Simulation summary

YGaSe2 (R-3m), (11-20) surface plane, 8.1 Å thick film | BEEF-vdW | EA 3.32 eV
Ti3Pt2NiGe3 (Imm2), In-on-Ge substitution (InGe) (next to 2 Ni, 2 Pt and 6 Ti), 1 in every 12 substituted | DFT-r2SCAN | calculated largest Eg near the Fermi energy 0.748 eV | calculated HOMO-LUMO gap 0.000 eV